Simulation summary

1. bare Ru(0001) surface, reaction Ru(PhEt)(Et-chd) → Ru(PhEt)* + Et-chd* (Ru(PhEt)(Et-chd) = (1-ethyl-1,4-cyclohexadiene)(ethylbenzene)ruthenium) at a full inhibitor layer of bis(dimethylamino)dimethylsilane (bound by SiMe2(NMe2)2 → SiC6H17N2* + ½ H2; 1.9 per nm²), 1.57 nm² supercell, gas pressure 10 Pa: transition-state theory on optB88-vdW//r²SCAN+rVV10 (remark: not checked against measurements; a by-product's leaving isn't counted; a higher saddle may lie on the way; a spectator ligand has slipped on or left its metal; from a constrained structure, not a true saddle; the inhibitors move aside, over an unknown barrier; with estimated vibrations) log10 of the net rate per site in s⁻¹, ignoring competing reactions (150 °C) -27.6, log10 of the net rate per site in s⁻¹, ignoring competing reactions (250 °C) -22.4, log10 of the net rate per site in s⁻¹, ignoring competing reactions (350 °C) -18.8
2. missing O atom with N added, near the boundary of amorphous Al2O3 on amorphous InGaZnO4, z = 1.5 Å into amorphous InGaZnO4, with z = 0 at interface 1: HSE06 hybrid DFT (remark: one site in one model; shallow levels aren't counted; the passivant doesn't stay bonded at the defect; the defect moves or rebonds away from this site; a nearby site is lower; a lower state of another sort isn't counted; includes a wider rearrangement of the stack; its depth differs with its charge) stable charge with the Fermi level at the VBM of amorphous InGaZnO4 4 e, stable charge with the Fermi level at the CBM of amorphous InGaZnO4 -1 e
3. the aqueous cleavage of the Ge-H bond of Ge(GeH3)2(SiH3)-H (a cluster model of SiGe) by HF2⁻, 3 further explicit waters, etchant at 1 mol/L, direct path with no adduct: ωB97M-V/C-PCM//B3LYP-D4 (remark: this method missed its lab check; ωB97M-V's barriers for Ge and SiGe are far above those from measured etch rates) Gibbs energy barrier at 25 °C (largest rise from the reactants or any minimum reached first) 141.5 kJ/mol, log10 of the Eyring rate per bond in s⁻¹ (25 °C, 1 mol/L of etchant) -12.0
4. elementary step cyclo[CH(SiCl3)CHCHCHCH]* → C5H5* + SiCl3* on hexagonal MoSi2(10-11) (Si termination): r²SCAN+rVV10//rev-vdW-DF2 (remark: the same calculation in rev-vdW-DF2 missed its lab check) activation barrier from the adsorbed reactant 2.24 eV, energy of the transition state relative to the gas-phase reactant 0.68 eV
5. baddeleyite-type hafnia, Br incorporated on the O sublattice (BrO), O site surrounded by 3 Hf atoms averaging 2.08 Å away, m_tot(q = +5) = 0 μB, m_tot(q = +4) = 1 μB: DD-r²SCAN (remark: it has rearranged away from the named sites; one charge is never the lowest (negative U); an unsure charge correction; the host itself traps this carrier about as well) transition level above valence band (+5/+4) 0.57 eV, transition level below conduction band (+5/+4) 6.01 eV
6. gaseous Cu(acac)(SMe2), name: (acetylacetonato)(dimethyl sulfide)copper: ωB97X-D3(BJ) zero-point energy 5.198 eV
7. bare germanium (001) wafer surface, 2×1 reconstructed, reaction SiH4(g) → SiH3* + H* (dissociative adsorption; SiH3 goes to the Sn atom and H to the Ge atom) at the two atoms of one dimer (bare Ge and bare Sn), 2.56 nm² surface cell: HSE06-D3(BJ)//r²SCAN+rVV10 (remark: not checked against measurements) adsorption energy before reaction (negative if bound) -0.41 eV, reaction energy (from the separated reactants to the product, at the best site found) -1.27 eV
8. pristine Cu(100), ordered monolayer of the sulfonic acid C12H26O3S (R-SO3H → RSO3* + ½ H2, R = dodecyl): rev-vdW-DF2 (remark: not checked against measurements; a small difference, which magnifies errors) reaction energy per added molecule (on going from 3.94 to 4.51 per nm², negative if favourable) -2.7 eV, reaction energy per added molecule (on going from 4.51 to 5.26 per nm², negative if favourable) -0.4 eV
9. CsCl-structure NiAl(111) (Al-terminated) with one H_ads per cell, surface cell area 128 Å²: r2SCAN meta-GGA mean Al-H bond length between added atoms and the substrate 1.85 Å, mean Ni-H bond length between added atoms and the substrate 1.57 Å
10. amorphous In-Ga-O with In:Ga = 1:1, O atom (neighbours Ga at 1.89 Å (which has 4 O), Ga at 1.95 Å (4 O), Ga at 2.00 Å (5 O); 2.4 Å from the defect) at an O vacancy holding two H (charge +1; as H2; the missing O was bonded to 3 Ga; nearest metals Ga at 1.8 Å, Ga at 2.2 Å, Ga at 2.3 Å, Ga at 3.3 Å and In at 3.4 Å): LAK on r²SCAN geometries (remark: not checked against measurements; a learned potential made the glass; it may ionize in a larger cell; this form is never the stable one in HSE06) isotropic ¹⁷O hyperfine coupling -56.5 MHz, principal ¹⁷O hyperfine value (smallest in size) -50.3 MHz, principal ¹⁷O hyperfine value (middle in size) -50.5 MHz, principal ¹⁷O hyperfine value (largest in size) -68.8 MHz
11. amorphous In-Zn-O with In:Zn = 1:1, In atom (bonded to 5 O at 2.07 to 2.33 Å), defect-free, melt-quenched sample 3: HSE06 on r²SCAN geometries (remark: such values missed their lab check, which had only other elements; a learned potential made the glass) quadrupole coupling C_Q of ¹¹⁵In 250 MHz
12. SiH2(NMe2)2 adsorbed on TiN(111), with a full layer of NH in the places of the next N, molecularly adsorbed at 1.08 per nm²: r²SCAN+rVV10 (remark: an idealized termination) shortest hydrogen bond (N-H···N, from the surface's H to the acceptor) 2.28 Å, largest change in Si-N bond length on adsorption 0.018 Å
13. gallium nitride, Na incorporated on the Ga sublattice (NaGa), global-minimum configuration found for each charge state: r2SCAN meta-GGA (remark: not checked against measurements) lowest principal value of the elastic dipole (positive if it expands the crystal) (charge -2, Fermi level at the valence band top) 8.8 eV, middle principal value of the elastic dipole (positive if it expands the crystal) (charge -2, Fermi level at the valence band top) 8.8 eV, highest principal value of the elastic dipole (positive if it expands the crystal) (charge -2, Fermi level at the valence band top) 12.1 eV
14. Si–N bond cleavage by aqueous OH⁻ in the silicon nitride cluster model SiF3-NH2, with 3 extra explicit water molecules and 1 M etchant, via an associative route: DLPNO-CCSD(T)/CBS//B3LYP-D4 plus ωB97M-V/SMD solvation (remark: this method missed its lab check; ωB97M-V's Si-N barriers are far below those from measured etch rates) Gibbs energy barrier at 25 °C (largest rise from the reactants or any minimum reached first) 43.1 kJ/mol, log10 of the Eyring rate per bond in s⁻¹ (25 °C, 1 mol/L of etchant) 5.2
15. InF3(01-12), reaction In* + 3 F* + 3 Hacac(g) → In vacancy + In(acac)3(g) + 3 HF(g) at a top In atom (originally bonded to 6 F), 1.17 nm² surface cell: RPBE//r²SCAN+rVV10 (remark: r2SCAN+rVV10 missed its lab check on which materials etch) overall reaction energy per atom removed 2.69 eV
16. hexafluoroacetylacetone (enol) adsorbed on hydroxylated bixbyite Y2O3(111), with 3.1 bridging OH per nm², coverage 0.52 per nm², reacted: split into C5HO2F6 (on Y) and H (on O), 1 O-H bond opened: HSE06-D3//r²SCAN+rVV10 (remark: not checked against measurements; other products may be lower) reactive adsorption energy from the gas (negative if exothermic) -3.10 eV
17. amorphous 1:2:1 indium-gallium-zinc oxide, Ga atom (bonded to 4 O; to 5 O without the defect; 2.67 Å from the defect) at interstitial H (charge +1; as a hydroxyl; nearest metals Ga at 2.4 Å, Ga at 2.4 Å, Ga at 2.7 Å, Ga at 2.8 Å and Ga at 3.2 Å): HSE06 on r²SCAN geometries (remark: such values missed their lab check; a learned potential made the glass; includes a lasting rearrangement of the glass; the sign means little, as η is near 1) quadrupole coupling C_Q of ⁷¹Ga -15.0 MHz
18. formation of MoI* and N* from MoNI* on the Mo/N-terminated β-Mo2N(001) slab: harmonic transition-state theory on r²SCAN+rVV10//rev-vdW-DF2 (remark: the same calculation in rev-vdW-DF2 missed its lab check on barriers; the barrier may be far too high, as the path may not begin at the reactant's lowest pose) log10 of the forward rate constant in s⁻¹ (200 °C) -1.1, log10 of the forward rate constant in s⁻¹ (300 °C) 1.4, log10 of the forward rate constant in s⁻¹ (400 °C) 3.1, log10 of the backward rate constant in s⁻¹ (300 °C, per site at unit coverages) 6.4
19. hydrogenated amorphous silicon carbide (SiC:H) with 42% H (modelled as Si40C44H60), one NH3 molecule: r²SCAN+rVV10 (remark: not checked against measurements; the glass is a bond-switching model) solution energy at the lowest site (from the free gas, negative if bound, median over 5 cells) -0.37 eV, solution energy at the lowest site with zero-point energy (from the free gas, negative if bound, median over 5 cells) -0.25 eV
20. Mg-doped wurtzite ZnO with Mg on 66.7% of cation sites, -3% biaxially strained (0001) film, disorder represented by a single Mg32Zn16O48 SQS, concerted polarization flip through the flat-layered hexagonal structure: r²SCAN+rVV10 spontaneous polarization (half the charge switched along c) 92.3 μC/cm², mean travel of the anions relative to the cations 1.343 Å, effective charge of an anion over its travel -1.95 e
21. P adatom on Al/Ir-terminated IrAl(110): rev-vdW-DF2 shortest bond from adsorbate P to surface Ir 2.29 Å, shortest bond from adsorbate P to surface Al 2.81 Å
22. dissociation of CrO2F2 into CrOF2 and O in the gas phase: r²SCAN-D4//ωB97X-D3(BJ) (remark: not checked against measurements; the double hybrid and the other functionals disagree) bond dissociation energy at 0 K 4.78 eV
23. N(CH3)3(ads) → CH3N(CH2)CH3(ads) + H(ads) on Al-terminated Al3Ti(110): harmonic transition-state theory on r²SCAN+rVV10//rev-vdW-DF2 (remark: the same calculation in rev-vdW-DF2 missed its lab check on barriers) log10 of the forward rate constant in s⁻¹ (200 °C) -2.8, log10 of the forward rate constant in s⁻¹ (300 °C) -0.1, log10 of the forward rate constant in s⁻¹ (400 °C) 1.8, log10 of the reaction probability per collision from the gas (300 °C) -7.6
24. Pca21-phase HfO2 with W on 12.5% and vacancies on 6.25% of the cation sites, the vacancies compensating the dopant charge, zero stress, one Hf26W4O64 special quasirandom structure (SQS): r²SCAN+rVV10 (remark: not checked against measurements) lattice constant a 5.258 Å, lattice constant b 4.996 Å, lattice constant c 5.051 Å
25. SiH2Cl* → SiHCl* + H* on Co/Si-terminated CoSi2(110): harmonic transition-state theory on RPBE//rev-vdW-DF2 log10 of the forward rate constant in s⁻¹ (200 °C) 13.0, log10 of the forward rate constant in s⁻¹ (300 °C) 13.1, log10 of the forward rate constant in s⁻¹ (400 °C) 13.1, log10 of the backward rate constant in s⁻¹ (300 °C, per site at unit coverages) 13.0
26. TiO2:Lu (α-PbO2 structure, 2 Lu_Ti and 1 V_O in the 16-f.u. cell), relaxed to zero stress, lowest-energy configuration sampled: DFT (PBEsol) (remark: the same calculation in r2SCAN+rVV10 missed its lab check; the rutile cell can't hold a distortion that may lower it; the α-PbO2-type cell is partly reconstructed; these methods wrongly put other TiO2 phases below rutile; the α-PbO2-type cell's phonons weren't tested) energy relative to the rutile phase -20.2 meV per formula unit
27. gas-phase reaction Ru(C2H5)Cp(CO) + C6H5OH → RuH(OC6H5)(C2H5)Cp(CO), second reactant: a molecular model of a phenolic hydroxyl; surface modeled: an oxidised carbon mask, or a resist: PW6B95-D3(BJ)//ωB97X-D3(BJ) (remark: not checked against measurements) activation enthalpy at 298 K (from separated reactants, singlet path) 87.3 kJ/mol
28. monoclinic zirconium dioxide [P2_1/c], Hg incorporated on the Zr sublattice (HgZr), global-minimum configuration found for each charge state: HSE06 hybrid DFT (remark: not checked against measurements) lowest principal value of the elastic dipole (positive if it expands the crystal) (charge -2, Fermi level at the valence band top) 6.2 eV, middle principal value of the elastic dipole (positive if it expands the crystal) (charge -2, Fermi level at the valence band top) 13.2 eV, highest principal value of the elastic dipole (positive if it expands the crystal) (charge -2, Fermi level at the valence band top) 18.4 eV
29. short-circuited TiN(111)/wz-AlN(0001)/TiN(111) heterostructure with each electrode terminated by its Ti plane, t_FE = 12 cation layers, TiN (rock salt) strained to the FE, abrupt interfaces, single domain: PBEsol with a finer k-mesh on r²SCAN+rVV10 geometries (remark: the same calculation in r2SCAN+rVV10 missed its lab check; sensitive to spin; includes any change in the interface's bonding) change in the electron barrier on polarization switching (pointing away from the electrode minus toward it) -0.28 eV
30. O-loss channel forming ClO⁻ in DEA to gaseous ClO2: CCSD(T)//ωB97X-D3(BJ) (remark: not checked against measurements) thermochemical threshold energy at 0 K 0.17 eV
31. 2H-molybdenum diselenide [P6_3/mmc], Br incorporated on the Se sublattice (BrSe): r²SCAN+rVV10 with HSE06 band edges (remark: a charge may not be stable; this method missed its lab check) lowest stable charge -1 e
32. gaseous Nb(SH)4, name: tetrakis(sulfanyl)niobium: ωB97M-V//ωB97X-D3(BJ) (remark: a ground state's spin is unsure) Nb 4d share of the extra electron's orbital in the relaxed anion 72 %, S 3p share of the extra electron's orbital in the relaxed anion 19 %, share of the extra electron's orbital in the relaxed anion that lies outside the free atoms' occupied shells 5 %, root-mean-square radius of the extra electron's orbital in the relaxed anion 1.7 Å